Compound	Case	Functional	Remark	Total net spin on chlorine atoms [electrons]	Total net spin on selenium atoms [electrons]	Total net spin on silicon atoms [electrons]
diamond cubic silicon	Se_{Si}–Clᵢ complex, 0 charge state, S = 1/2, symmetry close to Cs	PBEsol on HSE06 geometries	probably depends on the cell's size; sensitive to the k-mesh	0.02	0.04	0.95